rev-vdW-DF2 run on gaseous Ca(C13H22N)2 (C13H22N has SMILES Cc1c(C)c(CCN(C)C)[c-](C)c1C), from the R-3c crystal, 6 f.u. per primitive cell, hypothetical, assumed isostructural with the Ba analogue finished: μ = 4.63 D, d_avg(Ca–C) = 2.707 Å, d_avg(Ca–N) = 2.734 Å
ωB97X-D3(BJ) run on gaseous RhH(Me-amd)I(CO), Me-amd: N,N'-dimethylacetamidinate finished: μ = 6.64 D
ωB97X-D3(BJ) run on gaseous Ga((CH3)3CNH)F2 finished: μ = 3.81 D
ωB97M-V without VV10//ωB97X-D3(BJ) run on gaseous Hf(OMe)4(NMe3), name: tetramethoxo(trimethylamine)hafnium finished: dipole moment μ = 1.31 D
ωB97X-D3(BJ) run on gaseous Ga(CH3S)(CH3)2 finished: μ = 1.97 D
ωB97X-D3(BJ) run on gaseous V(SiCl3)Cl3 finished: μ = 1.27 D
ωB97X-D3(BJ) run on gaseous Hf(C2H5)2F2 finished: μ = 1.62 D
ωB97X-D3(BJ) run on gaseous TiBr2Cl2 finished: μ = 0.20 D